Simulation summary

## CaLaNO (No. 160)
PET-OMat-S (machine-learned potential) results
remark: without LO-TO splitting
highest Γ-point phonon frequency: 461 1/cm

## Mg2Sn2GeO8 (C2)
sX-LDA results
calculated smallest direct gap: 4.321 eV